DFT results

formula & symmetry & case & theory & remark & result & measured \\
\hline
SbVSe4 & P-6m2 & +2% biaxial strain in the (0001) plane & PBE+D3(BJ) & - & perpendicular strain ε$_{⊥}$ along the (0001) normal -1.839 % & - \\
Ba$_{2}$LaTi$_{3}$O$_{8}$ & P4/mmm & - & MACE-MPA-0 (machine-learned potential) & - & isotropic shear modulus μ (Hill approximation) 74.11 GPa; Hill-averaged Young's modulus 189.0 GPa; elastic stiffness coefficient c$_{11}$ 267.8 GPa; elastic stiffness coefficient c$_{12}$ 125.8 GPa; elastic stiffness coefficient c$_{13}$ 86.65 GPa; elastic stiffness coefficient c$_{33}$ 172.7 GPa & - \\
ScRh$_{3}$Co$_{3}$P$_{4}$ & Pm & -3.6% axial strain in the [010] direction & LDA & - & density of electronic states g(E) within roughly 0.4 eV on either side of the Fermi level 0.596 states/eV per atom & - \\
EuPdPtAs2 & P4/nmm & +1.5% biaxial strain in the (001) plane & PBE & - & a 4.555 Å; c-axis lattice parameter 9.710 Å; ρ$_{calc}$ 9.946 g/cm^3; mean nearest-neighbour distance 2.676 Å; minimum first-shell distance around Pd 2.467 Å; d$_{max}$ from Pd to its first coordination shell 2.558 Å & - \\
Y$_{3}$AlN$_{4}$ & P3m1 & with the lattice vectors of In$_{3}$AlN$_{4}$ & PBEsol & - & calculated band gap E$_{g}$ 2.04 eV & - \\
corundum V2O3 & R-3c & - & PBEsol & doubtful & density of electronic states g(E) within roughly 0.2 eV on either side of the Fermi level 0.303 states/eV per atom; spin polarization near the Fermi level 19.77 % & - \\
Fe$_{2}$GeSi & P-6m2 & (0001) in-plane biaxial strain of +2% & PBEsol & - & magnetization M 0.54 Bohr magnetons per atom & unstrained FeSi0.5Ge0.5 (alloy, cubic FeSi type, P213): saturation moment per atom 0.1 μB (polycrystal, 5 K, spontaneous moment, SQUID magnetometry) \\
InAlBN$_{3}$ & P3m1 & - & LDA & doubtful & directional harmonic mean hole mass ⟨1/m$_{h}$*⟩⁻¹ 0.578 m_e & - \\